Simulation summary

DFT (r2SCAN) gives Mn3Ni5 (space group Cmmm) a modulus of elasticity in shear of 96 GPa and a Young modulus of 241 GPa.

DFT (r2SCAN) predicts that Hf2ZrAlN (space group Cmcm) has a modulus of elasticity in shear of 105 GPa and a Young modulus of 258 GPa.

r2SCAN+rVV10 predicts that Cu2MgGeTe4 (space group I-42m) has a modulus of elasticity in shear of 21 GPa and a Young modulus of 56 GPa.

r2SCAN+rVV10 gives WRu3 (space group P-6m2) a modulus of elasticity in shear of 150 GPa and a Young modulus of 392 GPa.

DFT (r2SCAN) gives H-type La2Si2O7 (space group P-1) a modulus of elasticity in shear of 46 GPa and a Young modulus of 117 GPa.

r2SCAN+rVV10 gives TiO (space group P-62m) a modulus of elasticity in shear of 148 GPa and a Young modulus of 368 GPa.

DFT (r2SCAN) predicts that Zr3Ru4In (space group Im-3m) has a modulus of elasticity in shear of 92 GPa and a Young modulus of 238 GPa.

DFT (r2SCAN) gives Gd2HfB4 (space group C2/m) a modulus of elasticity in shear of 47 GPa and a Young modulus of 123 GPa.

DFT (PBEsol) predicts that La2C (space group R-3m) has a modulus of elasticity in shear of 11 GPa and a Young modulus of 31 GPa.

DFT (r2SCAN) predicts that LiHfGe (space group P4/nmm) has a modulus of elasticity in shear of 59 GPa and a Young modulus of 144 GPa.

DFT (r2SCAN) predicts that Nd2Ru3Pd (space group R-3m) has a modulus of elasticity in shear of 43 GPa and a Young modulus of 119 GPa.

DFT (r2SCAN) gives melilite-type Ca2ZnGe2O7 a modulus of elasticity in shear of 18 GPa and a Young modulus of 51 GPa.

DFT (r2SCAN) gives Ir2NbAl (space group I4/mmm) a modulus of elasticity in shear of 97 GPa and a Young modulus of 260 GPa.

r2SCAN+rVV10 predicts that LiPr2(CN2)2F3 (space group C2/c) has a modulus of elasticity in shear of 44 GPa and a Young modulus of 116 GPa.

DFT (r2SCAN) gives V4GaSnC2 (space group Pmmn) a modulus of elasticity in shear of 113 GPa and a Young modulus of 280 GPa.

r2SCAN+rVV10 predicts that Ag8In7NbTe8Se8 (space group C2) has a modulus of elasticity in shear of 12 GPa and a Young modulus of 34 GPa.

r2SCAN+U predicts that MnSb2O6 (space group P321) has a modulus of elasticity in shear of 71 GPa and a Young modulus of 186 GPa.

DFT (r2SCAN) predicts that Ti4MoC5 (space group P63/mmc) has a modulus of elasticity in shear of 208 GPa and a Young modulus of 502 GPa.

r2SCAN+rVV10 gives alpha-PbO2 a modulus of elasticity in shear of 46 GPa and a Young modulus of 123 GPa.

DFT (r2SCAN) gives Cu4Al3 (space group Pm) a modulus of elasticity in shear of 72 GPa and a Young modulus of 182 GPa.

DFT (r2SCAN) gives B2 ScIr (space group Pm-3m) a modulus of elasticity in shear of 84 GPa and a Young modulus of 218 GPa.

DFT (r2SCAN) predicts that Ag24InSn7 (space group Imm2) has a modulus of elasticity in shear of 27 GPa and a Young modulus of 75 GPa.

r2SCAN+U predicts that Fe2V4O13 (space group P21/c) has a modulus of elasticity in shear of 29 GPa and a Young modulus of 70 GPa.

DFT (r2SCAN) predicts that SrNi4Cu8 (space group I4/mmm) has a modulus of elasticity in shear of 52 GPa and a Young modulus of 137 GPa.

r2SCAN+rVV10 gives K2Li2SnTe4 (space group Ibam) a modulus of elasticity in shear of 8 GPa and a Young modulus of 20 GPa.

r2SCAN+U gives MgNi4O8 (space group Imm2) a modulus of elasticity in shear of 59 GPa and a Young modulus of 157 GPa.

DFT (r2SCAN) predicts that RuIr3O8 (space group Immm) has a modulus of elasticity in shear of 108 GPa and a Young modulus of 287 GPa.

r2SCAN+U predicts that Sr16Mn7RuMo8O48 (space group P-1) has a modulus of elasticity in shear of 65 GPa and a Young modulus of 169 GPa.

DFT (r2SCAN) predicts that Ta16GeC8As7 (space group P-6m2) has a modulus of elasticity in shear of 139 GPa and a Young modulus of 347 GPa.

DFT (r2SCAN) predicts that Sr2CeO4 (space group Pbam) has a modulus of elasticity in shear of 50 GPa and a Young modulus of 129 GPa.

DFT (r2SCAN) predicts that NaYMgWO6 (space group P21) has a modulus of elasticity in shear of 78 GPa and a Young modulus of 197 GPa.

r2SCAN+rVV10 gives FeSb3O7 (space group P21) a modulus of elasticity in shear of 59 GPa and a Young modulus of 146 GPa.